First-principles data

We ran r2SCAN+rVV10 on the (1 0 0) V7Cr surface (space group I4/mmm, tetragonal) (4.2 Å film) and found that its work function is 4.80 eV. We ran r2SCAN+rVV10 on a sheet of ZrTiSnS6 and found that its ionization potential is 6.78 eV. When Sr2IrCu3Ga4 (space group P-4m2, tetragonal) is calculated with r2SCAN+SOC, the density of states within about 0.4 eV of the Fermi level is 0.467 states/eV per atom. When zinc substituting for indium (site 2 of 3) in PtIn5 (space group Fmmm, orthorhombic) (1 in 20) is calculated with HISS, the density of states within about 0.4 eV of the Fermi level is 0.212 states/eV per atom. When the (1 1 0) Zr5Fe4Co surface (space group P4/mmm, tetragonal) (4.4 Å film) is calculated with MACE-MPA-0 (machine-learned potential), the surface energy is 1.66 J/m². When iodine substituting for tellurium (next to 1 Sn, 1 Ti and 1 Zr) in Zr2TiSnTe8 (space group P2/m, monoclinic) (1 in 16) is calculated with HSE06+D3(BJ), the substitution energy is -0.88 eV. We ran mBEEF on the (11-20) InAlPSb surface (space group P3m1, trigonal) (8.5 Å film) and found that its electron affinity is 3.93 eV. When a (110) film of ordered Sr0.5Ca0.5Ag (about 11 Å thick) is calculated with DFT-r2SCAN, the work function is 2.61 eV. When Ge substituting for Al in CuZn2AlS4 (space group I-42m) (1 in 5) is calculated with DFT-PBEsol, the net spin moment of the cell is 0.926 μB and the largest spin moment on one atom is 0.153 μB. When SrCaTi2O6 (space group I-42m, tetragonal) is calculated with MACE-MPA-0 (machine-learned potential), the volume is 11.9 Å³ per atom. We ran TASK on the (11-20) ordered Ba0.5Sr0.25Ca0.25 surface (space group R3m, rhombohedral) (8.3 Å film) (remark: doubtful: the cells may differ in a second way, such as a distortion that only some of them made, so their differences needn't come from the stated change) and found that its density of states within about 0.2 eV of the Fermi level is 1.425 states/eV per atom. We ran vdW-DF-cx on carbon substituting for nitrogen in Sc3N2 (space group R-3m, rhombohedral) (1 in 14) and found that its density of states within about 0.4 eV of the Fermi level is 0.585 states/eV per atom. When Cu substituting for Ga in zinc-blende GaN (space group F-43m) (1 in 16) is calculated with PBEsol+DMFT, the largest lasting moment of a d shell in the paramagnet is 0.591 μB and the largest instantaneous moment of a d shell is 0.944 μB. We ran DFT-r2SCAN on the neutral boron interstitial in AuAg4In7 (space group Amm2, orthorhombic) (24-atom cell) and found that its density of states within about 0.4 eV of the Fermi level is 0.331 states/eV per atom. We ran DFT-r2SCAN on the (1 0 0) Sr2SnSb2 surface (space group P4/mbm, tetragonal) (16.4 Å film) and found that its surface energy is 0.34 J/m². We ran DFT-r2SCAN on zirconium substituting for tin in Sn2TiO4 (space group P42/mbc, tetragonal) (1 in 8) and found that its lattice constant a is 8.440 Å, its lattice constant c is 5.951 Å, its mean distance from the doped site to its 3 nearest neighbours is 1.966 Å and its change in volume per atom is -1.796 %.